Calculated properties

Cu2LaCa (Fm-3m) / r2SCAN meta-GGA / Re(ε) at 633 nm 0.60 / ε2 at 633 nm 7.6
AlPdNbTi (P4mm) / r2SCAN meta-GGA / Re(ε) at 633 nm -2.6 / ε2 at 633 nm 24
In6RhCa2 (P-3m1) / r2SCAN meta-GGA / Re(ε) at 633 nm -9.4 / ε2 at 633 nm 14
Mg7Ag (I4/mmm) / r2SCAN meta-GGA / Re(ε) at 633 nm -30 / ε2 at 633 nm 9.4
Zr5HfSc6 (C2/m) / r2SCAN meta-GGA / Re(ε) at 633 nm -6.1 / ε2 at 633 nm 14
V3Mo2Ru (Cmmm) / r2SCAN meta-GGA / Re(ε) at 633 nm 0.02 / ε2 at 633 nm 34
NbTa3Mg4N8 (R-3m) / r2SCAN meta-GGA / Re(ε) at 633 nm 0.48 / ε2 at 633 nm 0.72
Sr2Rh3Pt (R-3m) / r2SCAN meta-GGA / Re(ε) at 633 nm -13 / ε2 at 633 nm 18
Al3GaAu2Ca2 (Cm) / r2SCAN meta-GGA / Re(ε) at 633 nm 0.67 / ε2 at 633 nm 24
Ga2Pd3Sc (P-3m1) / r2SCAN meta-GGA / Re(ε) at 633 nm -3.1 / ε2 at 633 nm 11
AlRu4Zr3 (R-3m) / r2SCAN meta-GGA / Re(ε) at 633 nm 13 / ε2 at 633 nm 20
GaRh2BaAs (I4mm) / r2SCAN meta-GGA / Re(ε) at 633 nm -0.88 / ε2 at 633 nm 16
Al3NiTa2 (R-3m) / r2SCAN meta-GGA / Re(ε) at 633 nm 5.1 / ε2 at 633 nm 20
LuRh3C (Pm-3m) / r2SCAN meta-GGA / Re(ε) at 633 nm 16 / ε2 at 633 nm 21
Zn16AuLa2 (R3m) / r2SCAN meta-GGA / Re(ε) at 633 nm -5.6 / ε2 at 633 nm 31
Mn6VGe (P4/mmm) / r2SCAN meta-GGA / Re(ε) at 633 nm 2.6 / ε2 at 633 nm 16
PdRhNb14 (Cmmm) / r2SCAN meta-GGA / Re(ε) at 633 nm -12 / ε2 at 633 nm 27
Sc6C2S (P-31m) / r2SCAN meta-GGA / Re(ε) at 633 nm 2.1 / ε2 at 633 nm 7.4
LaMnCoC2 (I-4m2) / r2SCAN meta-GGA / Re(ε) at 633 nm 0.43 / ε2 at 633 nm 18
Ga3Au4CuY2 (P-4m2) / r2SCAN meta-GGA / Re(ε) at 633 nm -10 / ε2 at 633 nm 10
Ga4In2Ca3 (C2/m) / r2SCAN meta-GGA / Re(ε) at 633 nm 1.0 / ε2 at 633 nm 28
Pb2K (P63/mmc) / r2SCAN meta-GGA / Re(ε) at 633 nm -11 / ε2 at 633 nm 14
Yb2IrIn8 (P4/mmm) / r2SCAN meta-GGA / Re(ε) at 633 nm -12 / ε2 at 633 nm 27
Y4PtAl (F-43m) / r2SCAN meta-GGA / Re(ε) at 633 nm 2.3 / ε2 at 633 nm 19